- amorphous HfO2 bearing 6.7 OH groups per square nanometer, C atom (bonded to 3 C) of intact adsorbed benzaldehyde, areal coverage of 0.84 per square nanometer: HSE06 ΔSCF on r²SCAN+rVV10 geometries (remark: not checked against measurements; one small patch, and a learned potential made the glass) core-level C 1s binding-energy shift (relative to C bonded to 3 C in gaseous benzaldehyde) -0.60 eV
- O-covered Ir(111) (0.25 ML, fcc sites, 2×2), C atom (in C2H5O; bonded to 3 H and C) of reacted Si(OEt)4 (split into C6H15O3Si (on Ir and O) and C2H5O (on Ir)), areal coverage of 0.98 per square nanometer: RPBE ΔSCF on r²SCAN+rVV10 geometries (remark: not checked against measurements; other products may be lower) core-level C 1s binding-energy shift (relative to C bonded to 3 H and C in gaseous Si(OEt)4, after adding the adsorbate-free surface's work function) -1.29 eV
- pristine Ru(0001), C atom (bonded to H and 2 C, and to Ru of the surface; one of 4 alike) of intact adsorbed benzotriazole, areal coverage of 0.99 per square nanometer: RPBE ΔSCF on r²SCAN+rVV10 geometries (remark: not checked against measurements) core-level C 1s binding-energy shift (relative to C bonded to H and 2 C in gaseous benzotriazole, 1.38 and 1.39 Å from its heavy neighbours, after adding the adsorbate-free surface's work function) -1.48 eV
- α-cristobalite SiO2(101) surface with 4.9 single silanol groups per nm², C atom (in C4H11NSi; bonded to 3 H and Si; one of 2 alike) of the adsorbed product of the step O-SiMe2(NMe2)* + H → O-SiMe2(NMeCH2)* + H2 (earlier: SiMe2(NMe2)2 binds at O-H and loses NMe2 as HNMe2), areal coverage of 0.61 per square nanometer: PBEsol ΔSCF on r²SCAN+rVV10 geometries (remark: not checked against measurements; the product may have lower forms) change in C 1s binding energy from that of C bonded to one Si and 3 H in bis(dimethylamino)dimethylsilane vapour 0.35 eV
- bare, unpassivated (0001) surface of the α polymorph of Al2O3, C atom (bonded to 3 H and Al, and to Al of the surface; one of 2 alike) of intact adsorbed AlMe2Cl, areal coverage of 0.73 per square nanometer: r²SCAN ΔSCF on r²SCAN+rVV10 geometries (remark: not checked against measurements) ΔBE(C 1s) vs. C bonded to 3 H and Al in AlMe2Cl(g) -0.39 eV, initial-state part of the C 1s shift (relative to C bonded to 3 H and Al in gaseous AlMe2Cl) 0.63 eV, final-state (screening) part of the C 1s shift (relative to C bonded to 3 H and Al in gaseous AlMe2Cl) -1.02 eV
- cubic diamond (C), As_{C}, charge +1, atom: C with 3 C at 1.52 Å and 1 As at 1.77 Å, 1.8 Å from the defect: PBEsol ΔSCF on r²SCAN geometries (remark: such values missed their lab check) C 1s binding energy shift with respect to the pristine bulk 0.77 eV
- bare rutile TiO2(110), C atom (in C3H9Si; bonded to 3 H and Si; C-Si 1.86 Å; one of 2 alike) of the adsorbed product of the step SiMe3(NMe2) → SiMe3* + NMe2*, coverage 0.87 per nm²: HSE06 ΔSCF on r²SCAN+rVV10 geometries (remark: not checked against measurements; the product may have lower forms) C 1s binding energy shift vs. C bound to 3 H and Si in gas-phase DMATMS -0.16 eV
- bare Rh(111), C atom (in C4H9S; bonded to 2 H and 2 C; one of 2 alike) of reacted BuSH (split into C4H9S (on Rh) and H (on Rh)), coverage 1.01 per nm²: PBEsol ΔSCF on r²SCAN+rVV10 geometries (remark: not checked against measurements; other products may be lower) core-level C 1s binding-energy shift (relative to C bonded to 2 H and 2 C in gaseous BuSH, 1.52 and 1.53 Å from its heavy neighbours, after adding the adsorbate-free surface's work function) -1.13 eV
- pristine Cu(111), C atom (bonded to 2 C and N) of intact adsorbed aniline, areal coverage of 1.14 per square nanometer: r²SCAN ΔSCF on r²SCAN+rVV10 geometries (remark: not checked against measurements) core-level C 1s binding-energy shift (relative to C bonded to N and 2 C in gaseous aniline, after adding the adsorbate-free surface's work function) -0.68 eV, initial-state part of the C 1s shift (relative to C bonded to N and 2 C in gaseous aniline, after adding the adsorbate-free surface's work function) 1.99 eV, final-state (screening) part of the C 1s shift (relative to C bonded to N and 2 C in gaseous aniline, after adding the adsorbate-free surface's work function) -2.67 eV
- bare, unpassivated (110) RuAl, C atom (bonded to 2 H, O and C; one of 4 alike) of intact adsorbed Si(OEt)4, areal coverage of 1.00 per square nanometer: r²SCAN ΔSCF on r²SCAN+rVV10 geometries (remark: not checked against measurements; at best metastable, as a reacted form is lower) core-level C 1s binding-energy shift (relative to C bonded to 2 H, O and C in gaseous Si(OEt)4, after adding the adsorbate-free surface's work function) -1.10 eV, initial-state part of the C 1s shift (relative to C bonded to 2 H, O and C in gaseous Si(OEt)4, after adding the adsorbate-free surface's work function) 1.18 eV, final-state (screening) part of the C 1s shift (relative to C bonded to 2 H, O and C in gaseous Si(OEt)4, after adding the adsorbate-free surface's work function) -2.28 eV
- hexagonal La2O3(0001) hydroxylated to 10.0 OH groups/nm², C atom (in C9H17N2Zr; bonded to 3 H and N; one of 4 alike) of the adsorbed product of the step O-H* + ZrCp(NMe2)3 → O-Zr(C5H5)(NMe2)2* + HNMe2, areal coverage of 0.83 per square nanometer: PBEsol ΔSCF on r²SCAN+rVV10 geometries (remark: not checked against measurements; one of several forms of this termination; the surface is metastable, as it has a lower form; the product may have lower forms; a little less sure, as it converged slowly) ΔBE(C 1s) relative to C bound to 3 H and N in CpZr(NMe2)3 vapor -1.82 eV
- pristine Mo(110), C atom (in C10H24MoN3; bonded to N and 3 C; one of 2 alike) of reacted Mo(NtBu)2(NMe2)2 (split into C10H24MoN3 (on Mo) and C2H6N (on Mo)), areal coverage of 0.65 per square nanometer: RPBE ΔSCF on r²SCAN+rVV10 geometries (remark: not checked against measurements; other products may be lower) core-level C 1s binding-energy shift (relative to C bonded to N and 3 C in gaseous Mo(NtBu)2(NMe2)2, after adding the adsorbate-free surface's work function) -0.31 eV
- bare, unpassivated (10-10) AlN, C atom (bonded to 3 H and C; one of 2 alike) of intact adsorbed iPrOH, areal coverage of 1.08 per square nanometer: HSE06 ΔSCF on r²SCAN+rVV10 geometries (remark: not checked against measurements; at best metastable, as a reacted form is lower) core-level C 1s binding-energy shift (relative to C bonded to 3 H and C in gaseous iPrOH) -0.15 eV
- TaN(100) (cubic, clean, distorted), C atom (bonded to 3 H and N; one of 2 alike) of intact adsorbed SiMe3(NMe2), areal coverage of 0.65 per square nanometer: r²SCAN ΔSCF on r²SCAN+rVV10 geometries (remark: not checked against measurements; the thin slab distorts; the surface is metastable, as it has a lower form; the slab is probably too thin, so it may be 0.4 eV off; at best metastable, as a reacted form is lower; the hole is probably overscreened in this small cell) shift in carbon 1s binding energy, after adding the work function of the surface without adsorbate, from that of C bonded to 3 H and one N in N,N-dimethyltrimethylsilylamine vapour -0.89 eV, C 1s final-state shift relative to C bonded to 3 H and N in gas-phase DMATMS (vacuum-referenced by adding the adsorbate-free surface's work function) -2.25 eV
- OH-terminated m-ZrO2(-111) (4.5 bridging OH nm⁻²), C atom (in C3H5O2; bonded to 2 O and C) of reacted EtCOOH (split into C3H5O2 (on Zr) and H (on O)), areal coverage of 0.75 per square nanometer: PBEsol ΔSCF on r²SCAN+rVV10 geometries (remark: not checked against measurements; other products may be lower; less sure, as electrons probably drifted into a level that the hole pulls down) core-level C 1s binding-energy shift (relative to C bonded to 2 O and C in gaseous EtCOOH) -1.85 eV
- (2×1)-reconstructed Si(100) surface with one Si–OH and one Si–H per dimer, all Si–OH on the same side of the row, C atom (bonded to 3 H and Al; one of 3 alike) of intact adsorbed AlMe3, areal coverage of 0.85 per square nanometer: HSE06 ΔSCF on r²SCAN+rVV10 geometries (remark: not checked against measurements; at best metastable, as a reacted form is lower) C 1s photoelectron binding-energy shift ΔEb, taking C bonded to 3 H and Al in gaseous (CH3)3Al as zero -2.28 eV